{"formula": "Ba5Bi3F", "sg": "I4/mcm", "xc": "r2SCAN+rVV10", "specific heat capacity at constant volume cV (T = 298 K) [kJ/(kg K)]": 0.165}
{"formula": "MgCdTe2", "sg": "Cm", "case": "absolute temperature 300 K", "xc": "r2SCAN+rVV10", "frequency below which phonons contribute 50% of κL in 100 nm grains [cm^-1]": 34, "frequency below which phonons contribute 90% of κL in 100 nm grains [cm^-1]": 80}
{"formula": "ZnSnSb2", "sg": "I-42d", "case": "n-type conduction", "xc": "r2SCAN+SOC", "remark": "The undoped crystal's own electrons and holes change the coefficient by 10 μV/K or more up to 10¹⁹ per cm³ at 600 K and up to 10¹⁹ at 900 K, and the second set's often at heavier doping and lower temperature too. Those values hang on the gap, and on giving electrons and holes the same relaxation time. r2SCAN usually makes a gap too narrow", "thermopower at 300 K for a doping level of 1e+18 cm⁻³ [μV/K]": -163, "thermopower at 300 K for a doping level of 1e+19 cm⁻³ [μV/K]": -160, "thermopower at 300 K for a doping level of 1e+20 cm⁻³ [μV/K]": -83}
{"formula": "SrSnS2", "sg": "P2_1/c", "xc": "HSE06+SOC", "Seebeck coefficient along the most conductive principal axis at 900 K without doping [μV/K]": -386, "zero-doping Seebeck coefficient at 900 K in the second most conductive principal direction [μV/K]": 248, "intrinsic S at T = 900 K along the principal axis with the smallest σ [μV/K]": 482}
{"formula": "K2NiF4-type Ba2SnO4", "xc": "r²SCAN", "static dielectric constant ε0": 17.4}
{"formula": "purpurite (MnPO4)", "xc": "r2SCAN+U", "phonon free energy Fph(50 K) [meV/atom]": 92, "phonon free energy Fph(100 K) [meV/atom]": 91, "phonon free energy Fph(200 K) [meV/atom]": 85, "phonon free energy Fph(298 K) [meV/atom]": 72, "phonon free energy Fph(600 K) [meV/atom]": 3, "phonon free energy Fph(1000 K) [meV/atom]": -140}
{"formula": "Ge2TeSe", "sg": "Pm", "case": "absolute temperature 300 K", "xc": "r2SCAN+rVV10", "cubic anharmonic force as a percentage of the harmonic force at classical thermal displacements": 23, "4ph percentage of the scattering rate of heat-carrying modes": 9, "coherence contribution to lattice thermal conductivity in percent": 4}
{"formula": "Ca2NiTe4O10Cl2", "sg": "P-1", "xc": "HSE", "ion-clamped dielectric constant": 3.74, "refractive index": 1.93, "birefringence": 0.222, "R (below Eg)": 0.101, "electronic polarisability [Å³ per formula unit]": 35.9}
{"formula": "monoclinic ZnP2", "xc": "HSE06+SOC", "intrinsic Seebeck coefficient at 900 K [μV/K]": -16}
{"formula": "MoAlB MAB phase", "sg": "Cmcm", "case": "holes", "xc": "r2SCAN+SOC", "remark": "The undoped crystal's own electrons and holes change the coefficient by 10 μV/K or more up to 10²¹ per cm³ at 300 K, up to 10²¹ at 600 K and up to 10²¹ at 900 K, and the second set's often at heavier doping and lower temperature too. Those values, of which some even have their sign reversed, hang on the overlap, and on giving electrons and holes the same relaxation time. r2SCAN can close a real gap. HSE06 gives these bands no gap", "thermopower at 300 K for a doping level of 1e+18 cm⁻³ [μV/K]": -13, "thermopower at 300 K for a doping level of 1e+19 cm⁻³ [μV/K]": -13, "thermopower at 300 K for a doping level of 1e+20 cm⁻³ [μV/K]": -13, "thermopower at 300 K for a doping level of 1e+21 cm⁻³ [μV/K]": -12}
{"formula": "ZnFeRhO4", "sg": "Imma", "case": "absolute temperature 300 K", "xc": "r2SCAN+U", "upper cut-off frequency enclosing 50% of the integrated spectral thermal conductivity κ(ω) [cm^-1]": 65, "upper cut-off frequency enclosing 90% of the integrated spectral thermal conductivity κ(ω) [cm^-1]": 179}
{"formula": "Cs3Cr2Cl9", "sg": "P6_3/mmc", "case": "absolute temperature 300 K", "xc": "r2SCAN+U+rVV10", "cubic anharmonic force as a percentage of the harmonic force at classical thermal displacements": 21, "4ph percentage of the scattering rate of heat-carrying modes": 12, "coherence contribution to lattice thermal conductivity in percent": 16}
{"formula": "Sr2VO3(PO4)", "sg": "Cm", "xc": "r²SCAN", "remark": "signs depend on the cell's orientation", "electro-optical coefficient r33 [pm/V]": -0.21, "electro-optical coefficient r42 [pm/V]": 0.19, "electro-optical coefficient r21 [pm/V]": 0.12, "electro-optical coefficient r23 [pm/V]": -0.03}
{"formula": "double perovskite Ba2YbRuO6", "xc": "r²SCAN", "hull distance [meV/atom]": 0.0, "cohesive energy [eV/atom]": 5.60, "density ρ [g cm⁻³]": 7.51}
{"formula": "Cd8Te7Se", "sg": "F-43m", "xc": "r2SCAN+rVV10 and r2SCAN", "maximum squared thickness-shear coupling factor [%]": 0.6, "maximum clamped-film piezoelectric constant e31,f [C m⁻²]": 0.11, "maximum piezoelectric energy-harvesting figure of merit (FOM) [GPa]": 0.1}
{"formula": "CaO3", "sg": "Aea2", "case": "at 300 K", "xc": "r²SCAN", "upper cut-off frequency enclosing 50% of the integrated spectral thermal conductivity κ(ω) [cm^-1]": 76, "upper cut-off frequency enclosing 90% of the integrated spectral thermal conductivity κ(ω) [cm^-1]": 241}
{"formula": "Ge2SbSe3", "sg": "P2_1/m", "case": "absolute temperature 300 K", "xc": "r2SCAN+rVV10", "remark": "metallic, and in good metals electrons carry most of the heat; the lattice part leaves out scattering by electrons, so may be too high", "κL,a [W/(m K)]": 0.74, "lattice thermal conductivity κl in the b direction [W/(m K)]": 3.8, "lattice part of the thermal conductivity along c [W/(m K)]": 0.69}
{"formula": "SrGa2Se2S2", "sg": "Cccm", "case": "absolute temperature 300 K", "xc": "r2SCAN+rVV10", "median phonon mean free path for heat conduction [nm]": 32, "median vg (heat carriers) [km/s]": 2.1, "median τph (heat carriers) [ps]": 15}
{"formula": "Sr3MgSb2O9", "sg": "P-3m1", "xc": "r²SCAN", "Δa/a (%) per 1% ΔV/V": 0.34, "relative change in cell parameter c (%) for a relative volume change of 1%": 0.32}
{"formula": "Ag2HgGeTe2Se2", "sg": "C2", "case": "mobile holes (h⁺)", "xc": "HSE06+SOC", "max. power factor/τ (T = 300 K) [×10¹⁰ W/(m K² s)]": 9.7, "max. power factor/τ (T = 600 K) [×10¹⁰ W/(m K² s)]": 29, "max. power factor/τ (T = 900 K) [×10¹⁰ W/(m K² s)]": 47}
{"formula": "EuOF", "sg": "R-3m", "case": "absolute temperature 300 K", "xc": "r²SCAN", "cubic anharmonic force as a percentage of the harmonic force at classical thermal displacements": 16, "4ph percentage of the scattering rate of heat-carrying modes": 4, "coherence contribution to lattice thermal conductivity in percent": 3}
{"formula": "LuMoO4Cl", "sg": "P-1", "case": "at 600 K", "xc": "r²SCAN", "median phonon mean free path for heat conduction [nm]": 9.2, "median vg (heat carriers) [km/s]": 2.4, "median τph (heat carriers) [ps]": 3.4}
{"formula": "SiPN3", "sg": "Cc", "xc": "r²SCAN", "remark": "signs depend on the cell's orientation", "d11 [pC/N]": 0.1, "d12 [pC/N]": -0.1, "d13 [pC/N]": 0.0, "d15 [pC/N]": 0.6, "d24 [pC/N]": -4.5, "d26 [pC/N]": -0.1}
{"formula": "ZrTiO4", "sg": "P2/c", "case": "absolute temperature 300 K", "xc": "r²SCAN", "κL,a [W/(m K)]": 7.0, "lattice thermal conductivity κl in the b direction [W/(m K)]": 4.7, "lattice part of the thermal conductivity along c [W/(m K)]": 7.7}
{"formula": "CsAg(NO3)2", "sg": "C2/m", "case": "mobile holes (h⁺)", "xc": "r2SCAN+SOC", "remark": "The holes are so heavy that they may hop rather than move in bands, which the calculation assumes", "thermopower at 300 K for a doping level of 1e+18 cm⁻³ [μV/K]": 796, "thermopower at 300 K for a doping level of 1e+19 cm⁻³ [μV/K]": 598, "thermopower at 300 K for a doping level of 1e+20 cm⁻³ [μV/K]": 399, "thermopower at 300 K for a doping level of 1e+21 cm⁻³ [μV/K]": 196}
{"formula": "Ir2ZrIn", "sg": "I4/mmm", "xc": "PBEsol+SOC", "ħω_ph at 50% of cumulative ρ(77 K) [meV]": 12}
{"formula": "epsilon-Bi2O3", "xc": "r²SCAN", "maximum polar LO phonon wavenumber [cm^-1]": 606}
{"formula": "ZnNiF4", "sg": "Cmmm", "case": "absolute temperature 300 K", "xc": "r2SCAN+U", "κL,a [W/(m K)]": 8.5, "lattice thermal conductivity κl in the b direction [W/(m K)]": 9.2, "lattice part of the thermal conductivity along c [W/(m K)]": 14}
{"formula": "hexagonal InGaO3", "sg": "P63/mmc", "xc": "r²SCAN", "dω/dP of the highest-frequency phonon [cm-1/GPa]": 5.5, "Gruneisen parameter of the highest phonon mode": 1.61, "lowest mode Grüneisen constant from 50 cm-1 upwards": 0.59, "K0 [GPa]": 198}
{"formula": "HgIn4P4S", "sg": "R3m", "xc": "r2SCAN and r2SCAN+rVV10", "largest electro-optic tensor element rij [pm/V]": 7.30, "(n³r)_max [pm/V]": 212, "max. EO figure of merit n³r/εr (εr parallel to the field) [pm/V]": 14.2}
{"formula": "LiInSi2O6 clinopyroxene", "case": "n-type conduction", "xc": "r2SCAN+SOC", "thermopower at 600 K for a doping level of 1e+18 cm⁻³ [μV/K]": -487, "thermopower at 600 K for a doping level of 1e+19 cm⁻³ [μV/K]": -292, "thermopower at 600 K for a doping level of 1e+20 cm⁻³ [μV/K]": -120}
{"formula": "IrB", "sg": "Cmcm", "xc": "PBEsol+SOC", "Tc (μ* = 0.10) [K]": 0.00, "Tc (μ* = 0.16) [K]": 0.00}